First-principles data

Compound; Case; Functional; Remark; First moment of the lowest majority-spin Zr d conduction-band level above the VBM [eV]; Lower edge of the lowest majority-spin Zr d band in the conduction band relative to the VBM [eV]; top of the lowest zirconium d level, majority spin, in the conduction band, above the valence band edge [eV]; Electron occupancy of the lowest spin-up (majority) Zr d level in the conduction band [%]; Localisation on the Zr atom of the lowest majority-spin Zr d band in the conduction band [%]
heavily zirconium-doped GaAs (F-43m, 1.4×10²¹ dopant atoms/cm³ on 6.25% of the gallium sites); periodic array of neutral dopants, at the undoped r2SCAN lattice, no spin-orbit coupling; HSE06 on r2SCAN geometries; not checked against measurements; 2.25; 2.25; 2.25; 0.0; 36